Calculated properties

Crystal & System & Functional & Remark & Elastic stiffness C$_{44}$ [GPa] & Elastic stiffness C$_{55}$ [GPa] & Elastic stiffness C$_{66}$ [GPa] \\
\hline
ZrO$_2$ (polar orthorhombic Pca2₁) doped with In on 6.25% of the cation sublattice and charge-balanced by vacancies on 1.56% of O sites & one Zr$_{30}$In$_2$O$_{63}$ quasi-random supercell as a single-domain (001) film, equibiaxial strain of -2%, Voigt axes set with 1 on the long axis and 3 on the polarization vector counted from the fluorite structure & DFT (LDA) & not checked against measurements & 82 & 91 & 129 \\
Hf$_{0.5}$Zr$_{0.5}$O$_2$ (polar orthorhombic Pca2₁) doped with Mg on 3.12% of the cation sublattice and charge-balanced by vacancies on 1.56% of O sites & one Zr$_{16}$Hf$_{15}$MgO$_{63}$ quasi-random supercell as a single-domain (111) film, equibiaxial strain of -3%, Voigt axes set with 1 on the long axis and 3 on the polarization vector counted from the fluorite structure & DFT (PBEsol) & not checked against measurements & 82 & 87 & 121 \\
polar orthorhombic (Pca21) HfO2 with Co on 9.38% of the cation sites and compensating vacancies on 4.69% of the O sites & stress-free, one quasi-random Hf29Co3O61 cell, single domain, axis 1 the long one and 3 along the polarization as counted from fluorite & hybrid DFT (HSE06) & not checked against measurements & 70 & 65 & 94 \\
ZrO$_2$ (Pca2₁) doped with Si at 3.12% of the cation sublattice & zero stress, single Zr$_{31}$SiO$_{64}$ SQS, single domain, axis 1 ∥ long axis, axis 3 ∥ P (fluorite reference) & DFT (LDA) & not checked against measurements & 80 & 80 & 116 \\